At the transition-state theory on RPBE//r2SCAN+rVV10 level, the reaction O-Ni(C5H5)* + N2H4 → O-Ni(NHNH2)* + CpH (co-reactant's ligand exchange; following O-H* + NiCp2 → O-Ni(C5H5)* + CpH; the grafted Ni is bonded to one O of the surface) on silanol-terminated SiO2(101) in the α-cristobalite structure, α_OH = 4.9 OH/nm² (single silanols only) (surface supercell of 1.63 nm²) (remark: r2SCAN+rVV10 missed its lab check on barriers) shows a log10 of the rate coefficient in s⁻¹ for crossing the barrier out of the adsorbed state at 400 °C of 0.4.
According to transition-state theory on HSE06-D3(BJ)//r2SCAN+rVV10 with a ωB97M-V cluster correction, the reaction Si-H* + SiH3Me → Si-SiH2Me* + H2 (ligand exchange on a hydrogen-ended surface) on hydrogen-passivated Si(100)-2×1 surface with one H bonded to each dimer Si atom (simulation cell of area 1.18 nm²) (remark: not checked against measurements; a lower path may exist) has a common logarithm of the rate coefficient in s⁻¹ for reaction from the adsorbed state at T = 300 °C of -12.0 and a common logarithm of the rate coefficient in s⁻¹ for reaction from the adsorbed state at T = 400 °C of -8.5.
According to transition-state theory on r2SCAN+rVV10, the etch step (*N)2(*NH)Si(NH2) + HF(g) + HF(g) → (*N)2(*NH)SiF + HF(g) + NH3(g) (HF replacing NH2, with a second HF as the proton's relay) on β-Si3N4(0001) with 6.0 NH2 and 6.0 NH per nm² (1.50 nm² cell) (remark: this method missed its lab check on barriers; a higher saddle may lie on the way; the saddle covers only a later part of the step) has a log10 of the unimolecular rate constant in s⁻¹ at 25 °C, adsorbed state to transition state of -7.5, a log10 of the unimolecular rate constant in s⁻¹ at 250 °C, adsorbed state to transition state of 1.2 and a log10 of the unimolecular rate constant in s⁻¹ at 600 °C, adsorbed state to transition state of 5.9.